[r2SCAN] W replacing Ti at the Si-terminated 3C-SiC(111)/C54 TiSi₂(001) coincidence interface, area per solute 0.59 nm², commensurate at 3:7 surface cells, twist angle of 10.7°, in-plane strains of 1.6% and 1% in SiC, lattice axes labelled a < b < c (remark: this method missed its lab check; an idealized interface, with no sites tried inside the SiC): Rice-Wang change in the work of separation per solute atom (negative if embrittling) (solute on the TiSi2 fracture surface) = 0.12 eV, change in the work of separation per area (solute on the TiSi2 fracture surface) = 0.03 J/m²
[PBEsol] interfacial P at coincident Cu(001)/TiN(001), solute coverage 1 atom per 0.83 nm², 13:9 coincidence cell, 33.7° rotation, TiN strained 1.5% and 1.5% (remark: the same calculation in r2SCAN missed its lab check; an idealized interface, with no sites tried inside the TiN): Rice-Wang change in the work of separation per solute atom (negative if embrittling) (solute on the Cu fracture surface) = -0.85 eV
[RPBE] sodium at the Σ3 (111)[11̄0] symmetric tilt grain boundary in fcc copper, solute concentration at the boundary of 1 atom/0.66 nm² (remark: only its sign in r2SCAN was checked against measurements): Rice-Wang change in the work of separation per solute atom (negative if embrittling) (solute left where the cleavage finds it) = -1.68 eV
[PBEsol] bcc Mo bicrystal with As at its Σ3 (110) twist boundary, solute concentration at the boundary of 1 atom/0.84 nm² (remark: only its sign in r2SCAN was checked against measurements): Rice-Wang change in the work of separation per solute atom (negative if embrittling) (solute left where the cleavage finds it) = -1.82 eV
[PBEsol] Nb at the (112̄1)[11̄00] symmetric tilt grain boundary of hcp Ru, solute concentration at the boundary of 1 atom/0.84 nm² (remark: only its sign in r2SCAN was checked against measurements): Rice-Wang change in the work of separation per solute atom (negative if embrittling) (solute left where the cleavage finds it) = -0.29 eV
[RPBE] Ti_Si substitutional defect at the Σ5 (210)[001] symmetric tilt GB in NiSi₂ (fluorite), solute concentration at the boundary of 1 atom/1.30 nm² (remark: not checked against measurements; the fracture surfaces are metastable; the cut leaves faces that lie above the crystal's plain ones): Rice-Wang change in the work of separation per solute atom (negative if embrittling) (solute left where the cleavage finds it) = 1.21 eV
[PBEsol] bcc W Σ3 (112)[11̄0] symmetric tilt grain boundary containing Cl solute, solute concentration at the boundary of 1 atom/0.74 nm² (remark: only its sign in r2SCAN was checked against measurements): Rice-Wang change in the work of separation per solute atom (negative if embrittling) (solute at its most stable site on either fracture surface) = -6.42 eV
[RPBE] gallium at the coincidence-lattice interface of copper (111) with the (0001) face of β-phase Si₃N₄, solute coverage 1 atom per 0.50 nm², 9:1 coincidence cell, 0° rotation, Si₃N₄ strained -0.3% and -0.3% (remark: the same calculation in r2SCAN missed its lab check; an idealized interface, with no sites tried inside the Si3N4; the fracture surfaces are metastable; the conductor would break within itself first; holds only for this coverage, as the guest rebuilds the face; includes a transfer of charge that parted faces wouldn't have): Rice-Wang change in the work of separation per solute atom (negative if embrittling) (solute on the Si3N4 fracture surface) = -0.57 eV
[PBEsol] S at the coincidence-site interface formed by Mo(110) and wurtzite-type AlN(0001̄) with N termination, solute coverage 1 atom per 0.84 nm², 6:5 coincidence cell, 19.5° rotation, AlN strained 1.4% and -0.6% (remark: the same calculation in r2SCAN missed its lab check; an idealized interface, with no sites tried inside the AlN): Rice-Wang change in the work of separation per solute atom (negative if embrittling) (solute on the Mo fracture surface) = -1.92 eV
[r2SCAN] substitutional As on an Si site at the coincidence interface between tetragonal MoSi₂(110) and TiN(001), solute coverage 1 atom per 1.06 nm², 6:12 coincidence cell, 1.7° rotation, TiN strained 2.7% and -3.8% (remark: this method missed its lab check; an idealized interface, with no sites tried inside the TiN): Rice-Wang change in the work of separation per solute atom (negative if embrittling) (solute on the TiN fracture surface) = 0.99 eV, change in the work of separation per area (solute on the TiN fracture surface) = 0.15 J/m²
[r2SCAN] Nb substituting for Rh at the Σ3 (112)[11̄0] symmetric tilt grain boundary in RhAl with the CsCl structure, solute concentration at the boundary of 1 atom/0.87 nm² (remark: not checked against measurements): Rice-Wang change in the work of separation per solute atom (negative if embrittling) (solute left where the cleavage finds it) = 0.36 eV, change in the work of separation per area (solute left where the cleavage finds it) = 0.07 J/m², free-surface segregation energy from a substitutional site in bulk RhAl (negative if bound) (solute left where the cleavage finds it) = -0.60 eV
[PBEsol] Cl at the Ir(111)/TaN(0001) coincidence interface with N-terminated WC-type TaN, solute coverage 1 atom per 1.02 nm², 16:13 coincidence cell, 13.9° rotation, TaN strained 2.7% and 2.7% (remark: the same calculation in r2SCAN missed its lab check; an idealized interface, with no sites tried inside the TaN; the fracture surfaces are metastable): Rice-Wang change in the work of separation per solute atom (negative if embrittling) (solute on the Ir fracture surface) = -2.71 eV